Simulation summary

formula, symmetry, case, theory, remark, result
As grain-boundary diffusion in fcc Rh along the Σ5 (310)[001] symmetric tilt boundary, -, -, PBEsol, the same calculation in r2SCAN missed its lab check, segregation energy from its most stable site in bulk Rh (negative if bound) -1.06 eV
the gas-phase ion-pair formation e⁻ + AlH(NMe2)2 → AlH(NMe2)⁻ + NMe2⁺ (rearranged) + e⁻, -, -, r2SCAN-D4//ωB97X-D3(BJ), not checked against measurements, thermochemical threshold energy at 0 K 8.66 eV
hexagonal TaN, #189, "Ag impurity, rich limits from the elemental reference phases or the onset of spontaneous vacancy formation, neglecting secondary compound phases", RPBE on r2SCAN geometries, the same calculation in r2SCAN missed its lab check; may not be converged with the cell's size; this route is in doubt, "equilibrium activation energy of diffusion by Ta vacancies, from its most stable site (Ta-rich) 6.07 eV; equilibrium activation energy of diffusion by Ta vacancies, from its most stable site (N-rich) 4.10 eV"
"a-SiCN:H (21 at.% H, Si₄₆N₃₂C₂₆H₂₈)", -, "reaction Si-H + HBr → Si-Br + H2 of one molecule with one Si-H bond, at a representative 1.49 Å Si–H bond, with the attacked Si coordinated by 1 H, 1 N and 2 C, and the leaving H by 1 Si", PBE0-D3(BJ) on r2SCAN+rVV10 geometries, the glass is a bond-switching model; this glass's gap and easiest reactions may be those of defects, "calculated gap of the cell at Γ (before the molecule comes) 4.64 eV; calculated gap of the cell at Γ (with the molecule beside it, before it reacts) 4.64 eV; calculated gap of the cell at Γ (at the transition state) 4.59 eV; calculated gap of the cell at Γ (in the product) 4.64 eV"
5L GaSe (AbbA BccB AbbA BccB AbbA stacking), -, "stacking sequence read from the bottom up, capital letters denote anions", rev-vdW-DF2, not checked against measurements; sensitive to the choice of valence shells, interlayer binding energy (per interface) 15.65 meV/Å²
rutile SnO₂, #136, "point defect Cr_Sn, net spin moment: 1 μB for charge +1, 2 μB for charge 0", HISS, the spin is unsure; such values missed their lab check, vertical emission energy if radiative (electron capture at charge +1) 2.48 eV; vertical photoionization energy (hole release from charge +1) 1.57 eV
"initially bare hexagonal La2O3(0001), after adsorbing 11.6 HF per nm²", -, 1.20 nm² cell, r2SCAN+rVV10, "a rebuilt layer, which a real surface needn't reach", shift of the vacuum level from the unmodified surface (against the potential deep in the slab) -0.38 eV
amorphous In-Ga-Zn oxide (In:Ga:Zn = 1:4:1), -, "Ga atom (bonded to 4 O at 1.82 to 1.88 Å) (the 2nd highest in coupling of 3 such), defect-free, quenched sample 6", HSE06 on r2SCAN geometries, "such values missed their lab check; a learned potential made the glass; the sign means little, as η is near 1", quadrupole coupling C_Q of ⁷¹Ga 12.1 MHz
amorphous indium gallium zinc oxide with an atomic ratio of In:Ga:Zn = 5:1:6, -, "In atom (with a share of the trapped electrons; neighbours O at 2.12, 2.24, 2.33 and 2.45 Å; nearest metal In at 2.99 Å; 2.13 Å from the defect) at an O vacancy holding one H (charge -1; as H on metal; the missing O was bonded to 4 In; nearest metals In at 1.5 Å, In at 2.1 Å, In at 2.2 Å, In at 2.5 Å and Zn at 3.7 Å)", LAK on r2SCAN geometries, "such values missed their lab check, which had only other elements; a learned potential made the glass; it may ionize in a larger cell; metals trap two of the electrons, and in HSE06 such forms are almost never as stable as charge +1", quadrupole coupling C_Q of ¹¹⁵In -350 MHz; field-gradient asymmetry η 0.07
2 × 1 H-covered (001) surface of cubic 3C-SiC, -, "reaction NH3(g) + H* → NH2* + H2(g) (exchange with a surface group; the two bonds swap partners) at a surface Si atom, lateral cell area of 1.52 nm²", RPBE//r2SCAN+rVV10, not checked against measurements, "activation barrier (from the adsorbed state) 1.75 eV; transition-state energy (relative to the separated reactants) 1.85 eV; reverse barrier (from the adsorbed products) 1.84 eV; overall barrier (largest rise from any state to a later one, desorption included) 1.85 eV"
β-Ga2O3, C2/m, "S on O's site next to a vacancy of Ga, charge 0, spin 1/2, on the Ga site with 4 O at a mean 1.84 Å and the O site with 3 Ga at a mean 1.87 Å, about C1 symmetry, nucleus: Ga with 6 O at 1.92 to 2.13 Å, 3.63 Å from the atom with the most spin", DD-PBE0 on HSE06 geometries, "a lower, rearranged state exists", quadrupole coupling eQVzz/h of ⁶⁹Ga 19.0 MHz; net spin on the atom (in its Voronoi cell) 0.000 electrons
reaction Al(N(CH3)2)3Cl* → Al(N(CH3)2)2Cl* + N(CH3)2* on Al/Cu-terminated η2-CuAl(001) (axes b < c < a), -, -, rev-vdW-DF2, this method missed its lab check; DFT didn't follow the whole path, activation barrier from the adsorbed reactant 0.83 eV